Simulation summary

Compound	Method	Interfacial energy [J/m2]
WSi2 on InAlAs2(110)	DFT-r2SCAN	1.79